Simulation summary

Zr4CN (I41md) by r2SCAN => number of electrons in occupied 4d states per Zr atom 2.8, occupied Zr 4d band centre relative to EF -1.94 eV, number of electrons in occupied 2p states per C atom 3.3, occupied C 2p band centre relative to EF -3.05 eV, number of electrons in occupied 2p states per N atom 4.1, occupied N 2p band centre relative to EF -4.62 eV
tetragonal Sc8Sb (I4/mmm, tetragonal) by r2SCAN => number of electrons in occupied 3d states per Sc atom 1.9, occupied Sc 3d band centre relative to EF -0.97 eV, number of electrons in occupied 5s states per Sb atom 1.6, occupied Sb 5s band centre relative to EF -10.24 eV, number of electrons in occupied 5p states per Sb atom 4.0, occupied Sb 5p band centre relative to EF -3.61 eV
tetragonal SrNiRhGe2 (I-4m2, tetragonal) by r2SCAN => average net Bader charge per Sr atom 1.39 e, average net Bader charge per Ni atom -0.16 e, average net Bader charge per Rh atom -0.69 e, average net Bader charge per Ge atom -0.27 e
tetragonal HfPdPtAu (I-4m2, tetragonal) by r2SCAN => DOS at EF 0.28 per eV per atom
tetragonal LiTlTe2 (I-42d, tetragonal) by r2SCAN+rVV10 => atomic volume 34 A^3/atom
tetragonal YZrRu2 (P4/mmm, tetragonal) by r2SCAN => position of the reflectivity dip 460 nm, reflectance at the dip 44 %
orthorhombic YbOsB2 (Pnma, orthorhombic) by r2SCAN => calculated electronic band gap 0.0 eV
KSnBr2F (P21/m) by r2SCAN+rVV10 => formation energy -1.8 eV atom⁻¹
Y5ZrIr6 (Cmmm) by r2SCAN => shear modulus μ 39.8 GPa, modulus of elasticity 109 GPa, Poisson ratio 0.38, crystallographic density Dx 11.9 g cm⁻³, bulk modulus 147 GPa, A^U 1.1
In2Te3 (Imm2) by r2SCAN+rVV10 => me* 0.13 m0; vs experiment: In2Te3 (α, cubic, F-43m): electron mass 0.7 m_e
Cu3Sn4O12 (Im-3) by r2SCAN => Im ε_inter at ħω = 3 eV 2.6, Im ε_inter at ħω = 5 eV 2.5
orthorhombic V6Mn5Co (Immm, orthorhombic) by r2SCAN => spontaneous magnetization 0.10 T, electron spin polarisation at εF 15 %